Compound, Theory, Remark, Result
isolated Ag adatom on an α-Al₂O₃(0001) slab hydroxylated to 15.3 bridging OH per nm², r²SCAN+rVV10, this method missed its lab check on metal adatoms, "adatom adsorption energy E_ads (gas-phase atom as zero, negative if bound) -0.640 eV; adsorption energy from the free atom, in one structure with a surface group's bond to H opened 0.470 eV"
individual nickel atom adsorbed on the (111) surface of aluminum under an equibiaxial compressive strain of 1.5%, r²SCAN+rVV10, this method missed its lab check on metal adatoms, "adatom adsorption energy E_ads (gas-phase atom as zero, negative if bound) -3.806 eV"
a single Co adatom on Ir(111) under 1.5% of biaxial tension, RPBE, the same calculation in r2SCAN+rVV10 missed its lab check on metal adatoms, "adatom adsorption energy E_ads (gas-phase atom as zero, negative if bound) -3.557 eV"
one Ni adatom on monolayer WSe₂ stretched biaxially by 3%, r²SCAN+rVV10, "this method missed its lab check on metal adatoms; the adatom is metastable, as it's lower once it enters or rearranges the surface", "adatom adsorption energy E_ads (gas-phase atom as zero, negative if bound) -2.746 eV"
"single Ge adatom on bare CoSi2(111), ending in a Si-Co-Si trilayer", RPBE, not checked against measurements, "adatom adsorption energy E_ads (gas-phase atom as zero, negative if bound) -4.108 eV"
single Si atom adsorbed on Ru(0001) with a monolayer of H in the fcc hollow sites, r²SCAN+rVV10, not checked against measurements, "adatom adsorption energy E_ads (gas-phase atom as zero, negative if bound) -4.819 eV"
one tin atom adsorbed on a 1T-phase PtS₂ monolayer, rev-vdW-DF2, the same calculation in r2SCAN+rVV10 missed its lab check on metal adatoms, "adatom adsorption energy E_ads (gas-phase atom as zero, negative if bound) -1.869 eV"
Fe adatom on W(100), r²SCAN+rVV10, this method missed its lab check on metal adatoms; the program warned about an electronic state; the slab's magnetism may be an artefact, "adatom adsorption energy E_ads (gas-phase atom as zero, negative if bound) -4.926 eV"
single Mn atom adsorbed on the Rh(111) surface at a biaxial tensile strain of 3%, GGA-PBEsol, the same calculation in r2SCAN+rVV10 missed its lab check on metal adatoms, "adatom adsorption energy E_ads (gas-phase atom as zero, negative if bound) -4.080 eV"
individual nickel atom adsorbed on the (111) surface of silver under an equibiaxial compressive strain of 1.5%, r²SCAN+rVV10, this method missed its lab check on metal adatoms, "adatom adsorption energy E_ads (gas-phase atom as zero, negative if bound) -2.539 eV"
individual Sb atom on an uncovered RuAl(110) substrate, rev-vdW-DF2, not checked against measurements, "adatom adsorption energy E_ads (gas-phase atom as zero, negative if bound) -4.310 eV"
Mn adatom on Au(100), r²SCAN+rVV10, this method missed its lab check on metal adatoms, "adatom adsorption energy E_ads (gas-phase atom as zero, negative if bound) -3.431 eV"
single adatom of W on Ta(110) with one quarter of its top-layer sites taken by Ag, r²SCAN+rVV10, this method missed its lab check on metal adatoms; the added element's arrangement is assumed, "adatom adsorption energy E_ads (gas-phase atom as zero, negative if bound) -5.795 eV"
single adatom of Co on Cu(100) with one quarter of its top-layer sites taken by Pb, r²SCAN+rVV10, "this method missed its lab check on metal adatoms; the adatom is metastable, as it's lower once it enters or rearranges the surface; the added element's arrangement is assumed", "adatom adsorption energy E_ads (gas-phase atom as zero, negative if bound) -3.058 eV"
W adatom on Mo(211), RPBE, "the same calculation in r2SCAN+rVV10 missed its lab check on metal adatoms; the adatom is metastable, as it's lower once it enters or rearranges the surface", "adatom adsorption energy E_ads (gas-phase atom as zero, negative if bound) -6.305 eV"
single Mg adatom on monolayer h-BN, HSE06+D3(BJ)//r²SCAN+rVV10, the same calculation in r2SCAN+rVV10 missed its lab check on metal adatoms, "adatom adsorption energy E_ads (gas-phase atom as zero, negative if bound) -0.270 eV"
"one Ge adatom on O/TiN(111) (θ_O = 1 ML, O on the sites of the next N layer)", RPBE, not checked against measurements; an idealized termination, "adatom adsorption energy E_ads (gas-phase atom as zero, negative if bound) -2.510 eV"
individual C atom on an uncovered NiAl(110) substrate, r²SCAN+rVV10, not checked against measurements, "adatom adsorption energy E_ads (gas-phase atom as zero, negative if bound) -6.751 eV"
individual F atom on an uncovered InP(110) substrate, rev-vdW-DF2, not checked against measurements, "adatom adsorption energy E_ads (gas-phase atom as zero, negative if bound) -3.504 eV"
a single Ge adatom on monolayer 1T-ZrS2, r²SCAN+rVV10, not checked against measurements; may depend on the cell and k-mesh, "adatom adsorption energy E_ads (gas-phase atom as zero, negative if bound) -2.529 eV"
single Ir adatom on graphene with its in-plane lattice constant expanded by 3% in both directions, rev-vdW-DF2, the same calculation in r2SCAN+rVV10 missed its lab check on metal adatoms, "adatom adsorption energy E_ads (gas-phase atom as zero, negative if bound) -1.773 eV"
isolated Mg atom on the clean (101̄0) surface of wurtzite-phase ZnO, HSE06+D3(BJ)//r²SCAN+rVV10, "the same calculation in r2SCAN+rVV10 missed its lab check on metal adatoms; the adatom is metastable, as it's lower once it enters or rearranges the surface", "adatom adsorption energy E_ads (gas-phase atom as zero, negative if bound) -1.770 eV"